Computed values

| Formula | Symmetry | System | Functional | Remark | Result |
|---|---|---|---|---|---|
| 4H-SiC | P63mc | Mg on Si's site next to Mg on Si's site, on the hexagonal site of Si and the quasi-cubic site of Si, net spin 2 μB at charge 0 and 3 μB at charge -1, in a metastable form at charge 0 | DD-r²SCAN | may be a broken-symmetry spin state; the spin is unsure; such values missed their lab check | vertical emission energy if radiative (electron capture at charge 0) 2.47 eV; vertical photoionization energy (electron release from charge -1) 3.08 eV; vertical emission energy if radiative (hole capture at charge -1) 0.42 eV; vertical photoionization energy (hole release from charge 0) 1.03 eV |
| CaF2 | Fm-3m | O on F's site, net spin 1 μB at charge +2 and 0 μB at charge +1 | DD-r²SCAN | such values missed their lab check | vertical emission energy if radiative (electron capture at charge +2) 7.33 eV; vertical photoionization energy (electron release from charge +1) 11.94 eV; vertical emission energy if radiative (hole capture at charge +1) 0.82 eV; vertical photoionization energy (hole release from charge +2) 5.44 eV |
| 3C-gallium phosphide | - | Ga-site Sb, overall spin moment 1 μB when the defect charge is +1, 0 μB when it is 0 | HISS | such values missed their lab check | vertical emission energy if radiative (electron capture at charge +1) 0.60 eV; vertical photoionization energy (electron release from charge 0) 1.17 eV; vertical emission energy if radiative (hole capture at charge 0) 1.37 eV; vertical photoionization energy (hole release from charge +1) 1.94 eV |
| wurtzite AlN | P63mc | Ge on Al's site next to a vacancy of N, net spin 0 μB at charge +2 and 1 μB at charge +1 | r²SCAN | such energies were too low in their lab check | vertical emission energy if radiative (electron capture at charge +2) 1.53 eV; vertical photoionization energy (electron release from charge +1) 3.44 eV; vertical emission energy if radiative (hole capture at charge +1) 1.46 eV; vertical photoionization energy (hole release from charge +2) 3.37 eV |
| beta-gallium oxide | - | complex of O-site C and an O-site vacancy, 4-fold Ga-coordinated O site (mean distance 2.01 Å) and 3-fold Ga-coordinated O site (mean distance 1.87 Å), total magnetic moment 1 μB for q = -1 and 0 μB for q = -2, metastable configuration for q = -1 | DD-r²SCAN | one charge is never the lowest (negative U); the host also self-traps holes; such values missed their lab check | vertical emission energy if radiative (hole capture at charge -2) 2.75 eV; vertical photoionization energy (hole release from charge -1) 5.26 eV |
| monoclinic zirconia | - | O-site Se, O site surrounded by 3 Zr atoms averaging 2.09 Å away, m_tot(q = +8) = 0 μB, m_tot(q = +7) = 1 μB | DD-r²SCAN | it has rearranged away from the named sites; one charge is never the lowest (negative U); an unsure charge correction; such values missed their lab check | vertical emission energy if radiative (electron capture at charge +8) 2.34 eV |
| m-hafnium oxide | - | complex of Hf-site Sc and an O-site vacancy, O site, CN = 3 (Hf), d_avg = 2.08 Å, M = 1 μB (q = 0), 0 μB (q = -1), metastable at q = -1 | DD-r²SCAN | such values missed their lab check | vertical emission energy if radiative (electron capture at charge 0) 0.52 eV; vertical photoionization energy (electron release from charge -1) 2.50 eV |
| rutile titanium dioxide | P4₂/mnm, #136 | Ti-site Ru, overall spin moment 1 μB when the defect charge is -1, 0 μB when it is -2 | HISS | depends on the cell's size; the host also self-traps holes; such values missed their lab check | vertical emission energy if radiative (hole capture at charge -2) 2.77 eV; vertical photoionization energy (hole release from charge -1) 4.08 eV |
| diamond cubic silicon | Fd3̄m, #227 | complex of an Au substitutional and Mn at an interstitial site, overall spin moment 3 μB when the defect charge is +1, 4 μB when it is 0 | HISS | may be a broken-symmetry spin state; such values missed their lab check | vertical emission energy if radiative (electron capture at charge +1) 0.71 eV; vertical photoionization energy (electron release from charge 0) 0.93 eV; vertical emission energy if radiative (hole capture at charge 0) 0.49 eV; vertical photoionization energy (hole release from charge +1) 0.71 eV |
| HZO | Pc, #7 | Hf-site La, overall spin moment 3 μB when the defect charge is +2, 2 μB when it is +1 | r²SCAN | the same atoms are lower as another defect; the spin is unsure; one charge would lose its carrier to a band; such energies were too low in their lab check | vertical emission energy if radiative (electron capture at charge +2) 3.91 eV |
| sinoite (disilicon dinitride oxide) | - | Si-site Cr, overall spin moment 3 μB when the defect charge is -3, 4 μB when it is -4 | DD-r²SCAN | one charge is never the lowest (negative U); the same atoms are lower as another defect; the spin is unsure; an unsure charge correction; such values missed their lab check | vertical emission energy if radiative (electron capture at charge -3) 0.26 eV; vertical photoionization energy (electron release from charge -4) 1.97 eV; vertical emission energy if radiative (hole capture at charge -4) 6.08 eV; vertical photoionization energy (hole release from charge -3) 7.79 eV |